Computed values

compound; space group; system; theory; surface energy per unit area [J/m2]
Cd4SiAs4; I41/amd; (100) surface; r2SCAN+rVV10; 0.5